Simulation summary

Task: estimate the DFT-PBE result for K2SiH6 (P-3m1).
Answer: atomic volume 12.9 Å³ per atom

Task: estimate the DFT-HSE06 result for Na₂CoP₂O₇ (#15).
Answer: calculated smallest valence-to-conduction band separation at the same k-point 4.93 eV and density ρ 3.32 g/cc

Task: estimate the HSEsol result for Cs₂PdBr₅ (#139).
Answer: formation energy from the elements -1.24 eV/atom

Q: What does vdW-DF-cx give for SnBrF (Pnma)?
A: The formation energy from the elements is -1.54 eV/atom.

Task: estimate the DFT (HSE06) result for cubic perovskite KNiF₃.
Answer: HSE06 generalized Kohn–Sham gap underlying the G₀W₀ calculation 6.22 eV

Task: estimate the DFT-HSE06 result for Fr3Ra2SbBr4 (R-3m).
Answer: calculated energy gap 1.89 eV

Q: What does the Bethe-Salpeter equation (on r2SCAN's bands) give for Cs₃Bi₂Cl₉ (#164) (gap: HSE06)?
A: The lowest singlet exciton binding energy from the Bethe–Salpeter equation is 0.551 eV, the splitting between the lowest singlet and the lowest bright exciton is 0.000 meV and the ΔE_ST is 569.5 meV.

Q: What does DFT-r2SCAN give for BaCo₂Se₂ (#139)?
A: The largest atomic magnetic moment is 1.96 μ_B.

Q: What does DFT-r2SCAN give for Eu₂GaO₄ (#139)?
A: The formation energy from the elements is -2.87 eV/atom.

Task: estimate the PBEsol+U+V (U and V by linear response) result for RbCoF₄ (#63) (element: Co).
Answer: maximum local magnetic moment (PBEsol+U+V) 2.98 μ_B

Task: estimate the DFT-r2SCAN result for MgPb₅ (#148).
Answer: atomic volume 29.9 Å³ per atom

Task: estimate the DFT-r2SCAN result for RuReO4 (C2/m).
Answer: largest atomic magnetic moment 0.54 μ_B, net magnetization 0.14 T, abs((N_↑ − N_↓)/(N_↑ + N_↓)) at E_F 56 % and FM stabilisation energy against the most favourable competing order 5 meV per magnetic atom

Task: estimate the DFT-r2SCAN result for Ba12Ni2Sn3 (I4/mmm).
Answer: calculated energy gap 0.00 eV

Q: What does r2SCAN+U give for LiNi₃AlO₅ (#12)?
A: The calculated energy gap is 3.32 eV.

Task: estimate the DFT-HSE06 result for CsTa(AsO₄)₂ (#12).
Answer: calculated energy gap 4.91 eV

Q: What does DFT-PBE give for VSi (#141)?
A: The formation energy from the elements is -0.39 eV/atom.